{"compound": "rhombohedral AuInP2", "space_group": "R3m", "method": "PBE", "density of states within about 0.2 eV of the Fermi level [states/eV per atom]": 0.544, "mean Fermi velocity [10⁵ m/s]": 6.163}
{"compound": "rhombohedral CdSnTe2", "space_group": "R-3m", "system": "at 3 gigapascals", "method": "r2SCAN+D3(BJ)", "density of states within about 0.2 eV of the Fermi level [states/eV per atom]": 0.236, "mean Fermi velocity [10⁵ m/s]": 6.816}
{"compound": "hexagonal ZnPt", "space_group": "P63/mmc", "method": "PBEsol", "remark": "doubtful", "density of states within about 0.2 eV of the Fermi level [states/eV per atom]": 0.264}
{"compound": "orthorhombic Al6Ti2Mo", "space_group": "C222", "method": "r²SCAN", "density of states within about 0.2 eV of the Fermi level [states/eV per atom]": 0.848}
{"compound": "monoclinic Ni2Co2GeSi3", "space_group": "Pm", "method": "PBE", "density of states within about 0.2 eV of the Fermi level [states/eV per atom]": 0.340}
{"compound": "trigonal PtSiCSn", "space_group": "P3m1", "system": "+1.5% (0001) biaxial strain", "method": "rev-vdW-DF2", "density of states within about 0.2 eV of the Fermi level [states/eV per atom]": 0.349, "energy relative to the unstrained cell [meV/atom]": 3.814, "mean in-plane stress, positive in tension [GPa]": 2.331}
{"compound": "cubic Ga2Zn", "space_group": "Fm-3m", "method": "r²SCAN", "density of states within about 0.2 eV of the Fermi level [states/eV per atom]": 0.317, "mean Fermi velocity [10⁵ m/s]": 13.36}
{"compound": "tetragonal Au2InSb2", "space_group": "I4/mmm", "method": "r2SCAN+SOC", "density of states within about 0.2 eV of the Fermi level [states/eV per atom]": 0.323}
{"compound": "cubic MgSr", "space_group": "Pm-3m", "system": "at 4 gigapascals", "method": "PBEsol", "density of states within about 0.2 eV of the Fermi level [states/eV per atom]": 0.755, "mean Fermi velocity [10⁵ m/s]": 4.810}
{"compound": "PtNiSi", "space_group": "Amm2", "method": "RPBE", "density of states within about 0.2 eV of the Fermi level [states/eV per atom]": 0.256}
{"compound": "orthorhombic AgNi2Mn3P3", "space_group": "Amm2", "system": "+1.6% (001) biaxial strain", "method": "LDA", "density of states within about 0.2 eV of the Fermi level [states/eV per atom]": 0.670, "spin polarisation near the Fermi level [%]": -37.75, "largest spin moment on one atom [μB]": 2.238}
{"compound": "TlAlAs2", "space_group": "P4/mmm", "system": "at 3 GPa", "method": "r²SCAN", "remark": "doubtful", "density of states within about 0.2 eV of the Fermi level [states/eV per atom]": 0.357}
{"compound": "tetragonal In4GaAs2Bi3", "space_group": "I-4m2", "system": "in the In4GaAs2Sb3 lattice", "method": "revPBE+D3(BJ)", "remark": "doubtful", "density of states within about 0.2 eV of the Fermi level [states/eV per atom]": 0.097}
{"compound": "tetragonal Pt3Co2Rh", "space_group": "P4/mmm", "system": "uniaxially strained by +1% along [100]", "method": "optB86b-vdW", "density of states within about 0.2 eV of the Fermi level [states/eV per atom]": 1.409, "spin polarisation near the Fermi level [%]": -17.56, "largest spin moment on one atom [μB]": 1.894}
{"compound": "anti-CdI2-type W2C", "system": "+0.8% (0001) biaxial strain", "method": "PBEsol", "density of states within about 0.2 eV of the Fermi level [states/eV per atom]": 0.457, "mean Fermi velocity [10⁵ m/s]": 6.933, "energy relative to the unstrained cell [meV/atom]": 2.268, "mean in-plane stress, positive in tension [GPa]": 3.418}
{"compound": "tetragonal PbCdS2", "space_group": "P4/mmm", "method": "WC", "density of states within about 0.2 eV of the Fermi level [states/eV per atom]": 0.133}